Calculations on the reaction BCl$_{3}$(g) + SiHCl$_{3}$(g) → BCl$_{2}$SiCl$_{3}$(g) + HCl(g) with ωB97M-V//ωB97X-D3(BJ) (remark: not checked against measurements) yield a reaction enthalpy at 298 K of 90.4 kJ/mol, a Gibbs energy of reaction at 100 °C and 1 bar of 92.3 kJ/mol, a Gibbs energy of reaction at 200 °C and 1 bar of 93.5 kJ/mol, a Gibbs energy of reaction at 300 °C and 1 bar of 94.8 kJ/mol and a Gibbs energy of reaction at 400 °C and 1 bar of 96.0 kJ/mol.

Calculations on the gas-phase reaction RhCl(CO)2 → RhCl(CO) + CO with PBE0-D3(BJ) (remark: not checked against measurements; spin-orbit coupling is treated only roughly) yield a reaction enthalpy at 298 K of 196.3 kJ/mol and a reaction entropy at 298 K and 1 bar of 142 J/(mol K).

Calculations on the gas-phase reaction TiBr$_{4}$ + N$_{2}$H$_{4}$ → Ti(NH$_{2}$NH)Br$_{3}$ + HBr with PW6B95-D3(BJ)//ωB97X-D3(BJ) (remark: the same calculation in ωB97M-V missed its lab check on transition metals' reaction enthalpies) yield a reaction enthalpy at 298 K of 1.1 kJ/mol.

Calculations on the gas-phase reaction HCOOH → COOH + H with ωB97M(2)//PBE0-D3(BJ) (remark: not checked against measurements) yield a reaction enthalpy at 298 K of 411.1 kJ/mol.

With r2SCAN-D4//PBE0-D3(BJ), we obtain for the gas-phase reaction SiH3(NiPr2) + HF → SiH2F(NiPr2) + H2 a reaction enthalpy at 298 K of -150.3 kJ/mol.

Calculations on the homogeneous gas reaction RhH(CO)$_{4}$ + SiH$_{2}$ → Rh(SiH$_{3}$)(CO)$_{4}$ (bond insertion) with CCSD(T)//ωB97X-D3(BJ) (remark: the same calculation in ωB97M-V missed its lab check on transition metals' reaction enthalpies) yield a reaction enthalpy at 298 K of -269.4 kJ/mol.

With ωB97M(2)//PBE0-D3(BJ), we obtain for the gas-phase reaction Al(C2H5)2Cl → Al(C2H5)(CH2)Cl + CH3 (remark: not checked against measurements) a reaction enthalpy at 298 K of 350.7 kJ/mol.

Calculations on the gas-phase reaction ZnCp2 + H2O → ZnCp(OH) + CpH with ωB97M-V//PBE0-D3(BJ) (remark: not checked against measurements) yield a reaction enthalpy at 298 K of 11.4 kJ/mol, a Gibbs energy of reaction at 298 K and 1 bar of 4 kJ/mol, a Gibbs energy of reaction at 500 K and 1 bar of -2 kJ/mol and a Gibbs energy of reaction at 700 K and 1 bar of -8 kJ/mol.

With PBE0-D3(BJ), we obtain for the gas-phase reaction GeMe3(StBu) → GeMe3(SH) + Me2C=CH2 (remark: not checked against measurements) a reaction enthalpy at 298 K of 74.0 kJ/mol and a reaction entropy at 298 K and 1 bar of 191 J/(mol K).

With PBE0-D3(BJ)//ωB97X-D3(BJ), we obtain for the gas-phase reaction Ru(chd)(CO)2 + Si(CH3)(OSiH3)3 → Ru(Si(OSiH3)3)(CH3)(chd)(CO)2 (second reactant: a molecular model of a methyl; surface modeled: a low-k organosilicate; chd: 1,3-cyclohexadiene) (remark: not checked against measurements) a reaction enthalpy at 298 K of -6.4 kJ/mol.

With PBE0-D3(BJ), we obtain for the gas-phase reaction NiO → Ni + O (remark: not checked against measurements; a ground state's spin is unsure) a reaction enthalpy at 298 K of 346.0 kJ/mol and a reaction entropy at 298 K and 1 bar of 107 J/(mol K).

With rev-vdW-DF2//PBE0-D3(BJ), we obtain for the gas-phase reaction AlH3(N(CH3)3) → AlH2(N(CH3)3) + H (remark: not checked against measurements) a reaction enthalpy at 298 K of 360.3 kJ/mol.

With ωB97M-V//PBE0-D3(BJ), we obtain for the gas-phase reaction Al(Me-amd)(C2H5)2 → Al(Me-amd)(C2H5) + C2H5 (Me-amd: N,N'-dimethylacetamidinate) (remark: not checked against measurements) a reaction enthalpy at 298 K of 346.0 kJ/mol.

Calculations on the bimolecular gas-phase exchange SiH$_{2}$Cl$_{2}$ + Zn(C$_{2}$H$_{5}$)$_{2}$ → SiH$_{2}$ClCH$_{2}$CH$_{3}$ + Zn(C$_{2}$H$_{5}$)Cl with PW6B95-D3(BJ)//ωB97X-D3(BJ) (remark: not checked against measurements) yield a reaction enthalpy at 298 K of -83.7 kJ/mol.

With r2SCAN-D4//ωB97X-D3(BJ), we obtain for the bimolecular gas-phase exchange SiBr$_{4}$ + AlH(CH$_{3}$)$_{2}$ → SiHBr$_{3}$ + Al(CH$_{3}$)$_{2}$Br (remark: not checked against measurements) a reaction enthalpy at 298 K of -94.4 kJ/mol.

Calculations on the gas-phase reaction CH3CHCHN(CH3)CH3 → HN(CH3)2 + CH3CCH with ωB97M(2)//PBE0-D3(BJ) (remark: not checked against measurements) yield a reaction enthalpy at 298 K of 141.3 kJ/mol.

With PBE0-D3(BJ), we obtain for the gas-phase reaction AlH2(CH3CH(CH3)O) → AlH2(CH3CHO) + CH3 (remark: not checked against measurements) a reaction enthalpy at 298 K of 341.0 kJ/mol and a reaction entropy at 298 K and 1 bar of 181 J/(mol K).

With PW6B95-D3(BJ)//ωB97X-D3(BJ), we obtain for the vapor-phase abstraction reaction of InCl$_{3}$ with hydrogen atoms producing InCl$_{2}$ and HCl a reaction enthalpy at 298 K of -78.3 kJ/mol.

With r2SCAN+rVV10//PBE0-D3(BJ), we obtain for the gas-phase reaction CH3CH2NHCH3 → CH3NHCH2 + CH3 a reaction enthalpy at 298 K of 309.8 kJ/mol.

With ωB97M(2)//PBE0-D3(BJ), we obtain for the gas-phase reaction Sc(acac)3 → Sc(CH3C(O)CHCO)(acac)2 + CH3 (acac: acetylacetonate) (remark: not checked against measurements) a reaction enthalpy at 298 K of 390.3 kJ/mol.

With rev-vdW-DF2//PBE0-D3(BJ), we obtain for the gas-phase reaction CF2O → CFO + F a reaction enthalpy at 298 K of 522.7 kJ/mol.

With ωB97M-V//ωB97X-D3(BJ), we obtain for PtCl₂(CO) + CH₃OH → PtH(CH₃O)Cl₂(CO) (gas phase, oxidative addition) (remark: this method missed its lab check on transition metals' reaction enthalpies) a reaction enthalpy at 298 K of 56.8 kJ/mol, a Gibbs energy of reaction at 100 °C and 1 bar of 118.5 kJ/mol, a Gibbs energy of reaction at 200 °C and 1 bar of 134.8 kJ/mol, a Gibbs energy of reaction at 300 °C and 1 bar of 150.9 kJ/mol and a Gibbs energy of reaction at 400 °C and 1 bar of 166.7 kJ/mol.

With PW6B95-D3(BJ)//ωB97X-D3(BJ), we obtain for the protolytic cleavage of a ligand from MoCl$_{4}$ by (CH$_{3}$)$_{3}$CNH$_{2}$ yielding Mo((CH$_{3}$)$_{3}$CNH)Cl$_{3}$ and HCl in the gas phase (remark: the same calculation in ωB97M-V missed its lab check on transition metals' reaction enthalpies) a reaction enthalpy at 298 K of 11.1 kJ/mol.

Calculations on the gas-phase protolysis WOCl4 + (CH3)3CNH2 → WO((CH3)3CNH)Cl3 + HCl with PW6B95-D3(BJ)//ωB97X-D3(BJ) (remark: the same calculation in ωB97M-V missed its lab check on transition metals' reaction enthalpies) yield a reaction enthalpy at 298 K of -18.0 kJ/mol.